Computed values

According to LDA, Ni_{Si} in xifengite (Fe5Si3) (1 out of 12) has a density of states within about 0.4 eV of the Fermi level of 0.911 states/eV per atom, a spin polarisation near the Fermi level of -44.74 %, a net spin moment of the cell of 34.72 μB and a largest spin moment on one atom of 2.343 μB.

According to PBEsol, CaPd4In2 (space group P42/mnm) (remark: without LO-TO splitting) has a highest zone-center phonon frequency of 217 cm⁻¹.

According to optB88-vdW, Mo_{Cd} in cinnabar-type CdTe (1 out of 12) (remark: doubtful: the moment doesn't fit the electron count, so bands are partly filled on this k-mesh) has a net spin moment of the cell of 2.111 μB and a largest spin moment on one atom of 1.987 μB.

According to HSE06, YScTa2Ir4P4 (space group Pm, monoclinic) has a volume of 17.7 Å³ per atom.

At the PBEsol level, the (100) surface of InBi (space group P4/nmm) (4.9 Å film) shows a mean distance to the nearest neighbour of 3.167 Å, a distance between the film's outermost nuclei of 2.645 Å and a shortest distance between two atoms of 3.167 Å.

According to HISS, the (010) surface of CuCdAlS3 (space group Cm, monoclinic) (film thickness 3.8 Å) (remark: doubtful: it includes the strain energy of another functional's geometry) has a surface energy of 0.40 J/m².

At the HSE06 level, P_{Al} in rhombohedral perovskite BiAlO3 (doped with 12.5% phosphorus) shows a calculated widest gap near the Fermi level of 2.796 eV and a calculated gap between filled and empty levels of 2.796 eV.

At the r²SCAN+D3(BJ) level, an isolated sheet of HfZr2TiTe8 (space group P2/m, monoclinic) (1 layer thick) shows a mean distance to the nearest neighbour of 2.838 Å, a height between the outermost atoms of 3.577 Å, a lattice constant a of 6.805 Å and a lattice constant b of 7.878 Å.

At the PBEsol level, the (110) surface of CaAgGa4 (space group C2/m, monoclinic) (film thickness 15.3 Å) shows a density of states within about 0.2 eV of the Fermi level of 0.370 states/eV per atom.

According to MACE-MPA-0 (machine-learned potential), Y3AuZn2Al2Ga (space group Amm2) has a bulk modulus of 79 GPa.

According to HSE06, the (110) surface of Sr4CaTe5 (space group I4/mmm, tetragonal) (film thickness 9.8 Å) has an ionization potential of 4.97 eV.

At the SevenNet-0+D3(BJ) (machine-learned potential) level, neutral V_{Au} (next to 1 F) in Au4FBr3 (space group Cmm2, orthorhombic) (32-atom cell, μi = μi(pure element)) shows a formation energy of 0.05 eV.